With HSE06 on r²SCAN geometries, we obtain for a Ga atom (neighbours O at 1.83, 1.85, 1.86 and 1.87 Å; nearest metal Zn at 2.88 Å; 3.97 Å from the defect) at interstitial H (charge +1; as a hydroxyl; nearest metals In at 2.6 Å, Ga at 2.7 Å, Zn at 2.7 Å, Zn at 2.8 Å and Ga at 3.0 Å) in a-InGaZnO4 (remark: such values missed their lab check; a learned potential made the glass) a C_Q (e²qQ/h) of ⁷¹Ga of -12.1 MHz and an electric field gradient asymmetry parameter of 0.47.

Calculations on a Ga atom (bonded to 4 O; 3.57 Å from the defect) at an O vacancy holding two H (charge +2; as one H on metal and a hydroxyl; the missing O was bonded to 1 In and 2 Ga; nearest metals Ga at 1.6 Å, Ga at 2.0 Å, In at 2.6 Å, Ga at 3.2 Å and Ga at 3.3 Å) in a-In–Ga–Zn–O with cation ratio In:Ga:Zn = 1:4:1 with LAK on r²SCAN geometries (remark: such values missed their lab check; a learned potential made the glass) yield a C_Q (e²qQ/h) of ⁷¹Ga of 14.1 MHz.

Calculations on a Ga atom (with a share of the trapped electrons; neighbours O at 1.86, 1.89 and 1.97 Å; nearest metal Zn at 2.35 Å; 3.22 Å from the defect) at an O vacancy holding one H (charge -1; as H on metal; the missing O was bonded to 2 Ga and 1 Zn; nearest metals Zn at 1.6 Å, Ga at 1.8 Å, Zn at 3.0 Å, Ga at 3.2 Å and Zn at 3.3 Å) in amorphous oxide of Ga and Zn in the atomic ratio 1:2 with r2SCAN (remark: such values missed their lab check; a learned potential made the glass; metals trap two of the electrons, and in HSE06 such forms are almost never as stable as charge +1) yield a C_Q (e²qQ/h) of ⁷¹Ga of 25.2 MHz and an electric field gradient asymmetry parameter of 0.65.

With LAK on r²SCAN geometries, we obtain for a Ga atom (bonded to 4 O; 3.18 Å from the defect) (the higher in coupling of 2 such) at interstitial H (charge +1; as a hydroxyl; nearest metals Zn at 2.5 Å, Zn at 2.5 Å, Zn at 2.5 Å, Ga at 3.2 Å and Ga at 3.2 Å) in a-In–Ga–Zn–O with cation ratio In:Ga:Zn = 1:2:1 (remark: such values missed their lab check; a learned potential made the glass) a C_Q (e²qQ/h) of ⁷¹Ga of 13.9 MHz.

Calculations on a Ga atom (bonded to 4 O; 3.41 Å from the defect) at interstitial H (charge -1; as a hydroxyl; nearest metals Ga at 2.3 Å, Ga at 2.5 Å, In at 2.7 Å, Ga at 2.9 Å and In at 3.1 Å) in amorphous oxide of In and Ga in the atomic ratio 1:2 with LAK on r²SCAN geometries (remark: such values missed their lab check; a learned potential made the glass; metals trap two of the electrons, and in HSE06 such forms are almost never as stable as charge +1) yield a C_Q (e²qQ/h) of ⁷¹Ga of 13.7 MHz.

With LAK on r²SCAN geometries, we obtain for a Ga atom (bonded to 4 O; 3.86 Å from the defect) at an O vacancy holding one H (charge +1; as H on metal; the missing O was bonded to 3 Ga; nearest metals Ga at 1.8 Å, Ga at 2.0 Å, Ga at 2.0 Å, Zn at 3.2 Å and Ga at 3.4 Å) in amorphous oxide of Ga and Zn in the atomic ratio 5:1 (remark: such values missed their lab check; a learned potential made the glass; includes a lasting rearrangement of the glass) a C_Q (e²qQ/h) of ⁷¹Ga of -12.8 MHz.

With r2SCAN, we obtain for a Ga atom (bonded to 4 O; 3.00 Å from the defect) at an O vacancy holding one H (charge -1; as H on metal; the missing O was bonded to 3 In and 1 Ga; nearest metals In at 1.8 Å, In at 2.4 Å, Ga at 2.6 Å, In at 3.5 Å and In at 3.6 Å) in amorphous In-Ga-Zn oxide (In:Ga:Zn = 2:1:1) (remark: such values missed their lab check; a learned potential made the glass; it may ionize in a larger cell; metals trap two of the electrons, and in HSE06 such forms are almost never as stable as charge +1; includes a lasting rearrangement of the glass) a C_Q (e²qQ/h) of ⁷¹Ga of 25.3 MHz and an electric field gradient asymmetry parameter of 0.60.

With r2SCAN, we obtain for a Ga atom (bonded to 5 O at 1.82 to 2.09 Å) in a-In–Ga–Zn–O with cation ratio In:Ga:Zn = 1:3:6 (melt-quench model no. 2, without defects) (remark: such values missed their lab check; a learned potential made the glass) a C_Q (e²qQ/h) of ⁷¹Ga of -22.6 MHz and an electric field gradient asymmetry parameter of 0.84.

Calculations on a Ga atom (bonded to 4 O; 2.78 Å from the defect) at interstitial H (charge -1; as H on metal; nearest metals Zn at 1.6 Å, Zn at 1.7 Å, Ga at 2.8 Å, Zn at 3.3 Å and Ga at 3.3 Å) in amorphous In-Ga-Zn oxide (In:Ga:Zn = 2:1:2) with LAK on r²SCAN geometries (remark: such values missed their lab check; a learned potential made the glass; usually not the lowest form at this charge) yield a C_Q (e²qQ/h) of ⁷¹Ga of 11.4 MHz.

With r2SCAN, we obtain for a Ga atom (bonded to 5 O; to 6 O without the defect; 2.06 Å from the defect) at an O vacancy (charge 0; the missing O was bonded to 3 In and 1 Ga; nearest metals In at 1.4 Å, Ga at 2.1 Å, In at 2.3 Å, In at 2.6 Å and Zn at 3.3 Å) in amorphous In-Ga-Zn oxide (In:Ga:Zn = 3:2:1) (remark: such values missed their lab check; a learned potential made the glass; it may ionize in a larger cell) a C_Q (e²qQ/h) of ⁷¹Ga of 9.3 MHz and an electric field gradient asymmetry parameter of 0.40.

Calculations on a Ga atom (bonded to 4 O; 3.32 Å from the defect) at interstitial H (charge -1; as H on metal; nearest metals Ga at 1.7 Å, In at 2.0 Å, Ga at 3.3 Å, In at 3.3 Å and In at 3.4 Å) in amorphous oxide of In and Ga in the atomic ratio 1:1 with HSE06 on r²SCAN geometries (remark: such values missed their lab check; a learned potential made the glass; usually not the lowest form at this charge) yield a C_Q (e²qQ/h) of ⁷¹Ga of 12.3 MHz.

Calculations on a Ga atom (bonded to 5 O at 1.83 to 2.05 Å) in amorphous In-Ga oxide (In:Ga = 2:1) (defect-free, quenched sample 1) with r²SCAN with semicore states (remark: such values missed their lab check; a learned potential made the glass; the sign means little, as η is near 1) yield a C_Q (e²qQ/h) of ⁷¹Ga of 14.4 MHz.

Calculations on a Ga atom (bonded to 4 O at 1.82 to 1.89 Å) in amorphous In-Ga-Zn oxide (In:Ga:Zn = 1:1:4) (defect-free, quenched sample 2) with r2SCAN (remark: such values missed their lab check; a learned potential made the glass) yield a C_Q (e²qQ/h) of ⁷¹Ga of 11.7 MHz and an electric field gradient asymmetry parameter of 0.39.

Calculations on a Ga atom (bonded to 5 O at 1.88 to 1.93 Å) in amorphous oxide of In and Ga in the atomic ratio 1:5 (melt-quench model no. 1, without defects) with r²SCAN with semicore states (remark: such values missed their lab check; a learned potential made the glass) yield a C_Q (e²qQ/h) of ⁷¹Ga of -12.9 MHz.

Calculations on a Ga atom (bonded to 4 O; 3.40 Å from the defect) at an O vacancy (charge +2; the missing O was bonded to 1 In, 1 Ga and 1 Zn; nearest metals Zn at 2.4 Å, In at 2.5 Å, Ga at 2.8 Å, Zn at 3.1 Å and Zn at 3.3 Å) in a-In–Ga–Zn–O with cation ratio In:Ga:Zn = 1:3:2 with LAK on r²SCAN geometries (remark: such values missed their lab check; a learned potential made the glass; the sign means little, as η is near 1) yield a C_Q (e²qQ/h) of ⁷¹Ga of 23.2 MHz.

Calculations on a Ga atom (bonded to 4 O; 3.77 Å from the defect) at an O vacancy (charge 0; the missing O was bonded to 3 Ga; nearest metals Ga at 1.5 Å, Ga at 1.6 Å, Ga at 2.2 Å, Ga at 3.4 Å and Ga at 3.5 Å) in a-Ga2O3 with HSE06 on r²SCAN geometries (remark: such values missed their lab check; a learned potential made the glass) yield a C_Q (e²qQ/h) of ⁷¹Ga of 16.5 MHz.

Calculations on a Ga atom (bonded to 4 O; 3.16 Å from the defect) at interstitial H (charge -1; as a hydroxyl; nearest metals Ga at 2.5 Å, In at 2.7 Å, Ga at 3.2 Å, In at 3.2 Å and Ga at 3.5 Å) in a-In–Ga–Zn–O with cation ratio In:Ga:Zn = 2:2:1 with LAK on r²SCAN geometries (remark: such values missed their lab check; a learned potential made the glass; it may ionize in a larger cell; metals trap two of the electrons, and in HSE06 such forms are almost never as stable as charge +1; includes a lasting rearrangement of the glass) yield a C_Q (e²qQ/h) of ⁷¹Ga of 17.6 MHz.

Calculations on a Ga atom (bonded to 5 O; 3.44 Å from the defect) at an O vacancy holding one H (charge -1; as H on metal; the missing O was bonded to 3 Ga; nearest metals Ga at 1.8 Å, Ga at 1.9 Å, Ga at 2.3 Å, Zn at 3.1 Å and Zn at 3.2 Å) in amorphous oxide of Ga and Zn in the atomic ratio 1:1 with r2SCAN (remark: such values missed their lab check; a learned potential made the glass; metals trap two of the electrons, and in HSE06 such forms are almost never as stable as charge +1) yield a C_Q (e²qQ/h) of ⁷¹Ga of 15.1 MHz and an electric field gradient asymmetry parameter of 0.32.

With LAK on r²SCAN geometries, we obtain for a Ga atom (bonded to 4 O at 1.83 to 1.90 Å) (the higher in coupling of 2 such) in a-In–Ga–Zn–O with cation ratio In:Ga:Zn = 1:1:2 (melt-quench model no. 5, without defects) (remark: such values missed their lab check; a learned potential made the glass; the sign means little, as η is near 1) a C_Q (e²qQ/h) of ⁷¹Ga of 10.9 MHz.

Calculations on a Ga atom (bonded to 4 O; 2.77 Å from the defect) at an O vacancy holding one H (charge +1; as H on metal; the missing O was bonded to 2 Ga and 1 Zn; nearest metals Ga at 1.8 Å, Zn at 2.2 Å, Ga at 2.8 Å, Ga at 3.1 Å and Ga at 3.3 Å) in amorphous oxide of Ga and Zn in the atomic ratio 2:1 with HSE06 on r²SCAN geometries (remark: such values missed their lab check; a learned potential made the glass) yield a C_Q (e²qQ/h) of ⁷¹Ga of 28.2 MHz.

Calculations on a Ga atom (with a share of the trapped electrons; neighbours O at 1.85, 1.87 and 1.98 Å; nearest metal In at 2.67 Å; 4.91 Å from the defect) at an O vacancy holding one H (charge -1; as H on metal; the missing O was bonded to 3 In and 1 Ga; nearest metals Ga at 1.7 Å, In at 2.4 Å, In at 2.6 Å, In at 2.9 Å and In at 3.4 Å) in a-In–Ga–Zn–O with cation ratio In:Ga:Zn = 3:1:1 with r2SCAN (remark: such values missed their lab check; a learned potential made the glass; it may ionize in a larger cell; metals trap two of the electrons, and in HSE06 such forms are almost never as stable as charge +1; includes a lasting rearrangement of the glass; the sign means little, as η is near 1) yield a C_Q (e²qQ/h) of ⁷¹Ga of 18.3 MHz and an electric field gradient asymmetry parameter of 0.96.

With r2SCAN, we obtain for a Ga atom (bonded to 4 O; 3.88 Å from the defect) at an O vacancy holding one H (charge -1; as H on metal; the missing O was bonded to 4 Zn; nearest metals Zn at 1.4 Å, Zn at 1.6 Å, Zn at 1.8 Å, Zn at 2.2 Å and Zn at 3.6 Å) in amorphous Ga-Zn oxide (Ga:Zn = 1:5) (remark: such values missed their lab check; a learned potential made the glass; metals trap two of the electrons, and in HSE06 such forms are almost never as stable as charge +1) a C_Q (e²qQ/h) of ⁷¹Ga of 29.7 MHz and an electric field gradient asymmetry parameter of 0.62.